First-principles data

Within r2SCAN (VASP), interstitial Cu atom at an intrinsic stacking fault (ISF) on (111) in indium antimonide (InSb) (F-43m, No. 216) (charge state +1) (remark: a relaxation didn't converge) is found to have a Bader charge of Cu at the lowest-energy site in the fault of 0.1 e, a closest copper–antimony contact at the energetically preferred site inside the fault of 2.677 Å, a Bader charge of Cu far from the fault of 0.1 e and a d_min(Cu–Sb) far from the fault of 2.688 Å.

Within r²SCAN, copper substituting for ruthenium in ruthenium aluminide (RuAl) (Pm-3m, No. 221) is found to have a Bader charge on Cu of -0.72 e, an atomic magnetic moment of copper of 0.0 Bohr magnetons, a trace of the relaxation volume tensor of -0.7 Å³, a closest Cu-Al contact of 2.63 Å and a closest Cu-Ru contact of 2.93 Å.

Within r²SCAN, copper interstitial in amorphous Ni₅₅W₄₅ (relaxed from the largest voids, site-averaged) (remark: a learned potential made the glass) is found to have a Bader charge of Cu at its equilibrium site of -0.22 e, a volume of the Bader basin of Cu at its resting site of 11.5 Å³, a local moment on the Cu atom at its resting site of 0.0 Bohr magnetons and a shortest interatomic distance from Cu after relaxation of 2.35 Å.

Cu adatom on a free-standing 1H-WSe₂ monolayer containing a single top-layer Se vacancy (adatom arriving from the upper side, at its relaxed position) was studied in r2SCAN+rVV10, where its Bader charge on the Cu atom equals 0.00 e, its Cu magnetic moment (Hirshfeld) equals 0.13 Bohr magnetons, its net spin moment equals 1 Bohr magnetons and its shortest copper–tungsten distance equals 2.56 Å.